DFT results

compound  case  theory  remark  result
GaN(0001) with 0.75 ML OH + 0.25 ML H2O on the surface Ga atoms  reaction O-H* + MoCl5 → O-MoCl4* + HCl, 1.05 nm² of surface per supercell  r2SCAN+rVV10  not checked against measurements; other bonds change too; the polar slab has an unscreened field; the slab has a lower form  reaction energy from the separated reactants to the adsorbed products -1.15 eV; reaction energy to the fully separated products, referenced to the separated reactants -0.84 eV; E_des of the gaseous product 0.31 eV
amorphous HfO2 with 6.7 OH per nm², carrying the product of O-H* + Ru(C6H6)(chd) → O-Ru(C6H6)(chd·H)*  reaction Ru(C6H6)(chd·H)* + H2 → RuH(C6H6)(chd·H)* + H* (with that H on an atom that held the fragment), 1.19 nm² cell, gas at 10 Pa  transition-state theory on rev-vdW-DF2//r2SCAN+rVV10  not checked against measurements; a barrierless path may exist; a lower path may exist; one patch of a glass that a learned potential made; with estimated vibrations  log10 k_fwd (k_fwd in s⁻¹, adsorbed reactant) at 250 °C -5.9
bare Cu(111) slab  reaction Ru(acac)2(CO)2 → C12H13O6Ru* + H* (by C-H scission; Ru(acac)2(CO)2 = bis(acetylacetonato)dicarbonylruthenium), 1.48 nm² of surface per supercell  rev-vdW-DF2//r2SCAN+rVV10  r2SCAN+rVV10 missed its lab check on barriers  ΔETS (vs. separated reactants) 0.48 eV
clean c-TaN(100), distorted  reaction Ru(acac)3 → Ru(acac)2* + acac* (Ru(acac)3 = tris(acetylacetonato)ruthenium), 10 Pa gas pressure, 1.54 nm² cell  transition-state theory on rev-vdW-DF2//r2SCAN+rVV10  this method missed its lab check on sticking probabilities; from a constrained structure, not a true saddle; its electronic state is in doubt; the ideal slab's distortion is peculiar to this cell; with estimated vibrations  log10 kr (reverse reaction, kr in s⁻¹) at 250 °C -7.0